DFT results

compound; symmetry; functional; formation energy [eV per atom]
RaGeAs2; C2/c; HSE06+D3; -0.7